α-CaF2, interstitial Cl, lowest-energy structure on the migration pathway
functional: r2SCAN
remark: not checked against measurements
min eig(Pij), elastic dipole tensor, q = +1, EF − E_VBM = 0 (positive for expansion): 8.1 eV
intermediate principal component of the defect elastic dipole in charge state +1, Fermi energy at the valence-band maximum, positive for a defect that expands the host: 17.3 eV
largest principal value of the elastic dipole tensor in charge state +1 with the Fermi level at the VBM (positive for lattice expansion): 19.9 eV

alpha-quartz SiO2 [P3_221, trigonal], F-H pair (F(O)–H(i)), spin magnetic moments of 1 and 0 μB in charge states +1 and 0, respectively
functional: DD-r2SCAN
remark: one charge is never the lowest (negative U)
(+/0) level relative to the valence band maximum: 2.91 eV
(+/0) level's depth below the conduction band minimum: 7.67 eV

W(NtBu)2(NMe2)2 adsorbed on bare MgO(100), intact molecule, surface coverage 0.57 nm^-2
functional: RPBE-D3//r2SCAN+rVV10
remark: not checked against measurements
E_slab+ads − E_slab − E_ads,free: -1.88 eV

clean Rh(111), band of the skeletal bend at C bonded to Co, O and three Rh (mixed with the antisymmetric Co-C stretch of CH bonded to two C and Co; antisymmetric Rh-C stretch of C bonded to Co, O and three Rh; one mode per cell) at the reacting site after the step CoCp(CO)2 → Co(C5H5)(CO)* + CO*, 1.0 nm² per periodic cell
functional: rev-vdW-DF2
remark: not checked against measurements; the product may have lower forms
IR intensity per cell with the field normal to the surface: 0.0 km/mol

aqueous cleavage of the Si-O bond of SiF-O at a bridgehead of the cage Si(OSiH2O)3SiH (a cluster model of SiO2) by H3PO4, 3 additional explicit water molecules, 1 M etchant, associative mechanism
functional: ωB97M-V/SMD//B3LYP-D4
remark: this method missed its lab check
electronic energy of the pre-reaction complex with respect to the separated reactants: -32.9 kJ/mol
ΔE‡_el (separated reactants → TS1, Si-O bond formation): -10.8 kJ/mol
electronic energy of the adduct intermediate relative to the separated reactants: -21.7 kJ/mol
electronic energy ΔEel of the second TS (H transfer with rupture of the Si–O bond) referenced to the infinitely separated reactants: -9.2 kJ/mol
ΔEel(separated reactants → product complex): -44.8 kJ/mol

amorphous mixed oxide of indium, gallium and zinc in the atomic proportions 3:1:1, In atom (bonded to 6 O; 2.57 Å from the defect) at interstitial H (charge -1; as a hydroxyl; nearest metals Zn at 2.5 Å, In at 2.6 Å, In at 2.6 Å, Ga at 2.6 Å and In at 2.9 Å)
functional: r2SCAN
remark: not checked against measurements; a learned potential made the glass; metals trap two of the electrons, and in HSE06 such forms are almost never as stable as charge +1; includes a lasting rearrangement of the glass; without the cell's charged background, about 0.2 eV higher per unit of positive charge; with the core hole its sign may differ
initial-state In 1s core-level binding energy shift relative to the In average in the defect-free film: -0.47 eV
initial-state In 1s core-level shift (CLS) from the same atom's binding energy in the pristine structure: -0.17 eV

rutile SnO2, Zn-vacancy pair (Zn(Sn)–V(O)), charge +1, spin 1/2, about Cs symmetry, nucleus: Sn with 6 O at 1.99 to 2.17 Å, 2.17 Å from the atom with the most spin
functional: DD-PBE0 on HSE06 geometries
remark: the isotropic part lacks core polarization
a_iso(¹¹⁹Sn): 126 MHz
anisotropic ¹¹⁹Sn hyperfine coupling constant b (A∥ = a + 2b): 6.35 MHz

ordered Hf0.5Zr0.5O2 [Pc, monoclinic], interstitial N, total magnetic moment 0 μB for q = +3 and 1 μB for q = +2, metastable configuration at q = +2
functional: HISS
remark: this method missed its lab check
(3+/2+) level relative to the valence band maximum: 2.15 eV
(3+/2+) level's depth below the conduction band minimum: 4.35 eV